Simulation summary

Calculations on rhombohedral Ti2TaWCo8 in R3m (+2% equibiaxial strain in (0001)) with SevenNet-0 (machine-learned potential) yield a mean atomic volume of 12.6 A^3/atom.